DFT results

zinc-blende BP (space group F-43m), Mo on B's site, neutral, 1 unpaired electron; HSE06 hybrid DFT (remark: rough, as its electronic state depends on the k-points; the force constants are rough); minimum principal value of the onsite force-constant tensor Φ_ii of the molybdenum atom: 24.9 eV/Å²; on-site IFC of Mo (intermediate axis): 26.4 eV/Å²; on-site IFC of Mo (stiffest axis): 26.5 eV/Å²
gallium(III) nitride, B incorporated on the Ga sublattice next to a vacant N site (B_Ga–Va_N), net spin 1 μB at charge +2 and 0 μB at charge +1, in a metastable form at charge +1; DD-r2SCAN (remark: one charge is never the lowest (negative U); such values missed their lab check); vertical emission energy for radiative capture of an electron by the defect in charge state +2: 1.68 eV; vertical photoionization energy for electron emission from charge state +1: 3.68 eV; vertical optical ionization energy, hole to the valence band, initial charge state +2: 2.01 eV
Rh(C2H4)2(acac) on Rh(211) with 7.9 O atoms nm⁻² preadsorbed, 1.78 nm² cell, acac: acetylacetonate; r2SCAN+rVV10//rev-vdW-DF2 (remark: the same calculation in rev-vdW-DF2 missed its lab check on clean surfaces; the surface itself rearranges; the slab's lower magnetic state isn't used); adsorption energy E_ads (negative = bound): -2.04 eV
amorphous In-Zn oxide (In:Zn = 2:1), Zn atom (bonded to 4 O at 1.94 to 2.08 Å), defect-free, quenched sample 4; LAK on r2SCAN geometries (remark: such values missed their lab check; a learned potential made the glass; the sign means little, as η is near 1); ⁶⁷Zn C_Q: 18.6 MHz
cubic SrTiO3 (Pm-3m) with Sb/(Sb+Ti) = 6.25% (1.0×10²¹ cm⁻³), periodic array of neutral dopants, at the undoped r2SCAN lattice, no spin-orbit coupling; r2SCAN meta-GGA (remark: the same calculation in HSE06 missed its lab check; forms that distort the whole host were lower); Fermi level with the valence band maximum set to zero: 2.618 eV; optical effective mass of the conduction electrons: 0.774 m_0; bare free-carrier plasmon energy: 1.37 eV
hydroxylated (-111)-oriented monoclinic HfO2 surface with 2.3 × 10¹⁴ terminal and 2.3 × 10¹⁴ bridging OH per cm², band of the Mo-O stretch of O bonded to Mo (one mode per cell) at the reacting site after the step O-H* + MoF6 → O-MoF5* + HF, 1.3 nm² cell; r2SCAN+rVV10 (remark: other bonds also changed, which the equation doesn't show; the product may have lower forms); mean length of the bonds involved in the stretch: 1.672 angstrom; Cartesian interatomic force constant along the bond: 49.3 eV/Å²
dissociation of adsorbed HCOOH into adsorbed COOH and H on the Ir(111) surface precovered with 1.9 MeCp ligands per nm², 1.61 nm² cell; r2SCAN+rVV10//rev-vdW-DF2 (remark: the same calculation in rev-vdW-DF2 missed its lab check on clean surfaces' barriers; the clean surface's cell may differ in width); difference in gas-referenced transition-state energy between the covered and clean surfaces (covered − clean): -0.19 eV
hafnon (hafnium orthosilicate), B incorporated on the Si sublattice next to Y incorporated on the Hf sublattice (B_Si–Y_Hf), charge 0, Cs symmetry, atom: the defect's B, with 4 O as neighbours; r2SCAN meta-GGA; largest eigenvalue of the on-site force-constant matrix (all other atoms held fixed): 42.4 eV/Å²; on-site force constant along the intermediate principal axis (all other atoms fixed): 39.1 eV/Å²; smallest eigenvalue of the on-site force-constant matrix with all other atoms held fixed: 11.4 eV/Å²